According to MACE-MPA-0 (machine-learned potential), YFeIrSi₂ (I-4m2, no. 119) (-1% biaxial strain in the (001) plane) has a volume of 15.7 Å³ per atom. At the optB88-vdW level, AuScBrI3 (P1) shows a volume of 39.5 Å³ per atom.